First-principles data

- an O vacancy with added H near the interface of amorphous HfO2 on amorphous In2O3, 6.5 Å into the amorphous In2O3 from interface 1: DFT (r2SCAN) (remark: one site in one model; shallow levels aren't counted; the passivant doesn't stay bonded at the defect; a nearby site is lower; a lower state of another sort isn't counted; its depth differs with its charge) equilibrium charge state over the entire bandgap of amorphous In2O3 3 e